Calculated properties

Formula  System  Method  Remark  Result
V_O–N complex (2 N in place of 2 O next to the vacancy) near the a-SiO$_2$/a-InGaZnO$_4$ interface in model 2  6.6 Å into the amorphous InGaZnO4 from interface 1  r2SCAN  one site in one model; the glass itself may hold the carrier; the defect moves or rebonds away from this site; includes a wider rearrangement of the stack; an unsure charge correction; the same calculation in HSE06 missed its lab check  E$_t$ − E$_v$ (+4/+3), a-InGaZnO$_4$ 1.21 eV; E$_t$ − E$_v$ (+4/+2), a-InGaZnO$_4$ 1.16 eV
V_O + N near the interface of a-Al$_2$O$_3$ on a-InGaZnO$_4$  6.4 Å into the amorphous InGaZnO4 from interface 1  TASK  one site in one model; a metastable level in HSE06; the glass itself may hold the carrier; the same calculation in HSE06 missed its lab check  E$_t$ − E$_v$ (0/-1), a-InGaZnO$_4$ 0.54 eV